DFT results

Sn2TaSe4Te2 (C2/m, no. 12) was studied in HSE06+D3(BJ), where its volume equals 25.5 Å3/atom.
Within r²SCAN, HfTiBS (R3m) is found to have a volume of 14.6 Å3/atom.
Ag2SiSe3 (C2/c) was studied in HSE06, where its volume equals 25.5 Å3/atom.
Ge3N2O3 (Cmcm, no. 63) was studied in MACE-MPA-0 (machine-learned potential), where its volume equals 11.2 Å3/atom.